Computed values

Compound	Symmetry	Case	Functional	Remark	Result	observed
gamma-GaSe	R3m	neutral H interstitial, 28-atom cell, Ga-rich	MACE-MPA-0+D3(BJ) (machine-learned potential)	-	ΔEf 0.7 eV	-
α-PtO2	No. 164	-	WC	-	effective mass of electrons 0.88 m_e	-
Nb3Sb	No. 131	vanadium dopant on a niobium site (site 1 of 2), -2.4% (001) epitaxial strain, dopant fraction 1/24	MACE-MPA-0 (machine-learned potential)	-	substitutional energy 0.0 eV	-
WZ InAs(11-20) surface	-	thickness t = 6.4 Å	PET-OMAD-S (machine-learned potential)	-	specific surface energy 0.5 J m-2	InAs (F-43m): surface energy = 0.43 J/m² (single crystal, (110) face, indentation)
Al6P5N	No. 157	neutral missing aluminum atom (site 1 of 3), 36-atom simulation cell	GGA-PBEsol	doubtful: the moment doesn't fit the electron count, so bands are partly filled on this k-mesh	cell spin magnetic moment 0.723 Bohr magnetons; largest atomic spin magnetic moment 0.087 Bohr magnetons	-
W2MoS3Se3	No. 8	freestanding sheet, 2 monolayers	rev-vdW-DF2	doubtful	VBM depth below vacuum 5.5 eV	-
WPtNi(010) surface	No. 44	thickness t = 3.8 Å	GGA-PBE	-	mean density of states in a window of roughly ±0.2 eV centred on EF 1.386 states/eV per atom	-
Cu2InGaO4	No. 164	neutral interstitial lithium atom, supercell size: 32 atoms, reference: pure elements	MACE-MPA-0+D3(BJ) (machine-learned potential)	-	ΔEf -0.9 eV	-
hcp La	P63/mmc	-	r2SCAN meta-GGA	-	mean density of states in a window of roughly ±0.4 eV centred on EF 1.768 states/eV per atom; maximum zone-centre vibrational frequency of the computational cell 72.46 cm^-1	-
ScAlGa2S6	No. 146	-	GGA-PBE	doubtful	average nearest-neighbor distance 2.406 angstrom	-
WMoO6	P4/nmm	neutral O vacancy (next to 1 Mo), 32-atom cell, from the pure elements	GGA-PBE	doubtful: it includes the strain energy of another functional's geometry	ΔEf 2.2 eV	-
Li2BiSbO6	No. 38	-	r2SCANh	-	theoretical electronic band gap 1.7 eV	-
body-centered cubic Nb(001) surface	-	thickness t = 4.9 Å	MS2	doubtful: it includes the strain energy of another functional's geometry	specific surface energy 2.5 J m-2	Nb (Im-3m): mean surface energy = 2.1 J/m² (high temperature, near melting point)
ordered FeGe0.5Si0.5	No. 187	-	r2SCAN meta-GGA	-	mean density of states in a window of roughly ±0.4 eV centred on EF 0.607 states/eV per atom; electron spin polarization in an energy window around EF -10.86 %; largest atomic spin magnetic moment 1.860 Bohr magnetons	-
ordered Si0.5Ge0.5O2(100) surface	No. 65	thickness t = 6.1 Å	optB88-vdW	-	theoretical electronic band gap 2.9 eV	-
ordered Mg0.4Zn0.6O	No. 160	-	PBE+D3	-	E_f -1.9 eV/atom	-